Computed values

r²SCAN+rVV10 gives PbPo2Tl2 in R-3m, rhombohedral a shortest Tl–Po bond length of 3.26 Å and a shortest Pb–Po bond length of 3.32 Å.
r²SCAN gives Cr3SiTa2 in P6_3/mmc, hexagonal a smallest chromium–chromium separation d_min of 2.34 Å, a shortest Cr–Si bond length of 2.48 Å and a shortest Ta–Si bond length of 2.84 Å.
r²SCAN gives Ba4InZn3 in I4/mmm, tetragonal a shortest Ba–Zn bond length of 3.55 Å and a shortest Ba–In bond length of 3.61 Å.
r²SCAN predicts that CaRu4Sn6 in I-42m, tetragonal has a shortest Ru–Sn bond length of 2.57 Å and a shortest Ca–Ru bond length of 3.34 Å.